Calculated properties

## Ca2IrPt3Al4 (C222), Sn substituting for Al (site 1 of 3), 1 in 12
PBEsol results
density of states N(E) averaged over approximately E_F ± 0.4 eV: 0.420 states/eV per atom

## La2BiO2 (I4/mmm, No. 139), Hf_Bi, Hf doping level: 20%
HSE06 results
density of states N(E) averaged over approximately E_F ± 0.4 eV: 0.051 states/eV per atom

## LiBa2RuO6 (Fm-3m)
LDA results
density of states N(E) averaged over approximately E_F ± 0.4 eV: 0.547 states/eV per atom
max. atomic spin moment m_s: 0.000 μB

## Ba2MgAl3Ge4 (P-4m2)
HSE06 results
density of states N(E) averaged over approximately E_F ± 0.4 eV: 0.230 states/eV per atom